Q: What does HSE06 give for CaZnHgF6 in #44 (remark: doubtful: it includes the strain energy of another functional's geometry)?
A: The heat of formation is -2.6 eV atom⁻¹.

Task: estimate the LDA result for CaCu2O4 in I41/a (remark: doubtful: it includes the strain energy of another functional's geometry).
Answer: heat of formation -1.7 eV atom⁻¹

Q: What does HSE06 give for CaFe2I6 in #12 (remark: doubtful: it includes the strain energy of another functional's geometry)?
A: The heat of formation is -1.1 eV atom⁻¹.

Q: What does PBEsol give for TiMo3 in Fm-3m?
A: The heat of formation is -0.1 eV atom⁻¹.

Task: estimate the r²SCAN-L result for VAl in #65.
Answer: heat of formation -0.3 eV atom⁻¹

Q: What does mBEEF give for Sn2CGe in #160 (remark: doubtful: it includes the strain energy of another functional's geometry)?
A: The heat of formation is 0.7 eV atom⁻¹.

Q: What does MS1 give for BaMg2O3 in #71?
A: The heat of formation is -2.7 eV atom⁻¹.

Task: estimate the HSE06 result for TiNb3C2N2 in #139 (remark: doubtful: it includes the strain energy of another functional's geometry).
Answer: heat of formation -1.0 eV atom⁻¹

Q: What does r²SCAN give for CuGe2Te3 in #44?
A: The heat of formation is 0.0 eV atom⁻¹.

Q: What does HSE06+D3(BJ) give for HfSe2I2 in #12?
A: The heat of formation is -1.2 eV atom⁻¹.

Q: What does LAK give for CdGa2PbAs4 in #121 (remark: doubtful: it includes the strain energy of another functional's geometry)?
A: The heat of formation is -0.2 eV atom⁻¹.

Task: estimate the HSE06 result for ScRhS in #216.
Answer: heat of formation -1.2 eV atom⁻¹

Task: estimate the HSE06 result for Ti3VC3N in #38 (remark: doubtful: it includes the strain energy of another functional's geometry).
Answer: heat of formation -1.1 eV atom⁻¹

Q: What does r²SCAN give for Na6S2Se in #139?
A: The heat of formation is -1.3 eV atom⁻¹.

Task: estimate the WC result for Ga4NPAs2 in #115 (remark: doubtful: it includes the strain energy of another functional's geometry).
Answer: heat of formation -0.2 eV atom⁻¹

Task: estimate the LDA result for CsKF2 in R-3m.
Answer: heat of formation -2.9 eV atom⁻¹